[r2SCAN+rVV10] wurtzite InP: theoretical density = 4.75 g/cm3, ΔE vs. competing phases = -247 meV per atom, cohesive energy of the solid = 3.44 eV/atom; vs experiment: InP (F-43m): density 4.79 g/cm³ (300 K), cohesive energy 3.48 eV per atom
[DFT-r2SCAN] tetragonal Nb2MnB2 (P4/mbm): theoretical density = 7.57 g/cm3, ΔE vs. competing phases = 45 meV per atom, cohesive energy of the solid = 6.33 eV/atom, density of states at the Fermi energy = 0.60 per eV per atom
[DFT-r2SCAN] rhombohedral CaTiAs2 (R-3m): theoretical density = 4.67 g/cm3, ΔE vs. competing phases = -10 meV per atom, cohesive energy of the solid = 4.31 eV/atom, density of states at the Fermi energy = 0.20 per eV per atom
[DFT-r2SCAN] NaInSn2 (P212121): theoretical density = 5.19 g/cm3, ΔE vs. competing phases = 2 meV per atom, cohesive energy of the solid = 2.71 eV/atom
[r2SCAN+rVV10] orthorhombic SrCuN (Pnma): theoretical density = 5.22 g/cm3, ΔE vs. competing phases = -38 meV per atom, cohesive energy of the solid = 4.20 eV/atom
[r2SCAN+rVV10] tetragonal ZnInGaTe4 (I-4): theoretical density = 5.70 g/cm3, ΔE vs. competing phases = 3 meV per atom, cohesive energy of the solid = 2.94 eV/atom
[DFT-r2SCAN] cubic VMo3 (Fm-3m): theoretical density = 9.38 g/cm3, ΔE vs. competing phases = 3 meV per atom, cohesive energy of the solid = 5.48 eV/atom, density of states at the Fermi energy = 0.50 per eV per atom
[DFT-r2SCAN] triclinic Li3Ta4O12 (P1): theoretical density = 7.27 g/cm3, ΔE vs. competing phases = 82 meV per atom, cohesive energy of the solid = 6.54 eV/atom
[DFT-r2SCAN] tetragonal Sm2TlH2 (I4/mmm): theoretical density = 8.95 g/cm3, ΔE vs. competing phases = -40 meV per atom, density of states at the Fermi energy = 0.26 per eV per atom
[DFT-r2SCAN] MgZn3Se4 (P-43m): theoretical density = 4.71 g/cm3, ΔE vs. competing phases = 14 meV per atom, cohesive energy of the solid = 3.02 eV/atom
[DFT-r2SCAN] hexagonal WSi2 (P6_222): theoretical density = 9.97 g/cm3, ΔE vs. competing phases = 72 meV per atom, cohesive energy of the solid = 6.00 eV/atom; vs experiment: density 10.12 g/cm³ (CrSi2 type (C40), X-ray density)
[DFT-r2SCAN] Sr2HfO4 (P42/ncm): theoretical density = 6.51 g/cm3, ΔE vs. competing phases = 11 meV per atom, cohesive energy of the solid = 6.49 eV/atom
[DFT-r2SCAN] tetragonal CaPd4Te2 (P4_2/mnm): theoretical density = 8.63 g/cm3, cohesive energy of the solid = 3.97 eV/atom, density of states at the Fermi energy = 0.34 per eV per atom
[DFT-r2SCAN] rhombohedral Ba3Y4O9 (R3): theoretical density = 5.55 g/cm3, ΔE vs. competing phases = 11 meV per atom, cohesive energy of the solid = 6.48 eV/atom
[DFT-r2SCAN] tetragonal Ta8Fe (I4/mmm): theoretical density = 16.07 g/cm3, ΔE vs. competing phases = 51 meV per atom, cohesive energy of the solid = 7.57 eV/atom, density of states at the Fermi energy = 1.03 per eV per atom
[DFT-r2SCAN] Ni14AlSi (P4/mmm): theoretical density = 8.56 g/cm3, ΔE vs. competing phases = 32 meV per atom, cohesive energy of the solid = 4.77 eV/atom, density of states at the Fermi energy = 1.17 per eV per atom
[DFT-r2SCAN] hexagonal Hf7Rh3 (P6_3mc): theoretical density = 12.83 g/cm3, ΔE vs. competing phases = 51 meV per atom, cohesive energy of the solid = 6.66 eV/atom, density of states at the Fermi energy = 0.94 per eV per atom
[DFT-r2SCAN] orthorhombic CaZr3O (Cmcm): theoretical density = 5.26 g/cm3, ΔE vs. competing phases = 331 meV per atom, cohesive energy of the solid = 5.36 eV/atom, density of states at the Fermi energy = 0.57 per eV per atom
[DFT-r2SCAN] hexagonal Al5C3N (P6_3/mmc), no spin: theoretical density = 3.09 g/cm3, cohesive energy of the solid = 5.56 eV/atom; vs experiment: Al5C3N (P63mc): density 3.039 g/cm³ (X-ray density, X-ray diffraction)
[DFT-r2SCAN] Sc5S7 (C2/m): theoretical density = 3.22 g/cm3, ΔE vs. competing phases = 51 meV per atom, cohesive energy of the solid = 5.56 eV/atom, density of states at the Fermi energy = 0.17 per eV per atom
[r2SCAN+rVV10] cristobalite-type BAsO4 (I-4): theoretical density = 3.71 g/cm3, ΔE vs. competing phases = -53 meV per atom, cohesive energy of the solid = 5.33 eV/atom; vs experiment: density 3.64 g/cm³
[DFT-r2SCAN] tetragonal MgZnPtO4 (P4_122): theoretical density = 7.54 g/cm3, ΔE vs. competing phases = -34 meV per atom, cohesive energy of the solid = 4.54 eV/atom
[r2SCAN+rVV10] TlCaPO4·6H2O (Pmn21): theoretical density = 2.97 g/cm3, ΔE vs. competing phases = 8 meV per atom, cohesive energy of the solid = 4.08 eV/atom
[DFT-r2SCAN] Hf2Al3 (Fdd2): theoretical density = 8.12 g/cm3, ΔE vs. competing phases = 20 meV per atom, cohesive energy of the solid = 5.22 eV/atom, density of states at the Fermi energy = 0.45 per eV per atom; vs experiment: density 8.036 g/cm³ (X-ray)
[DFT-r2SCAN] monoclinic Nb2O2(Se2O5)(SeO3)2 (Pc): theoretical density = 4.27 g/cm3, ΔE vs. competing phases = -21 meV per atom, cohesive energy of the solid = 4.68 eV/atom
[r2SCAN+U] LiHgVO4 (Cmcm): theoretical density = 5.84 g/cm3, ΔE vs. competing phases = 26 meV per atom
[DFT-PBEsol] orthorhombic InSnBi (Pnma): theoretical density = 8.55 g/cm3, ΔE vs. competing phases = 44 meV per atom, density of states at the Fermi energy = 0.50 per eV per atom
[DFT-r2SCAN] cubic BaHg (Pm-3m): theoretical density = 7.77 g/cm3, ΔE vs. competing phases = -47 meV per atom, cohesive energy of the solid = 1.84 eV/atom, density of states at the Fermi energy = 0.69 per eV per atom
[DFT-r2SCAN] orthorhombic Li6MgAl2 (Pnnm): theoretical density = 1.28 g/cm3, ΔE vs. competing phases = 44 meV per atom, cohesive energy of the solid = 2.12 eV/atom, density of states at the Fermi energy = 0.36 per eV per atom
[DFT-r2SCAN] langasite-type La3Ga5ZrO14: theoretical density = 5.82 g/cm3, ΔE vs. competing phases = 4 meV per atom, cohesive energy of the solid = 5.98 eV/atom
[DFT-PBEsol] orthorhombic Sc3Cu4Si4 (Immm): theoretical density = 5.18 g/cm3, ΔE vs. competing phases = -35 meV per atom, density of states at the Fermi energy = 0.21 per eV per atom
[DFT-r2SCAN] monoclinic Lu2ZrO5 (C2/c): theoretical density = 7.90 g/cm3, ΔE vs. competing phases = 66 meV per atom, cohesive energy of the solid = 7.33 eV/atom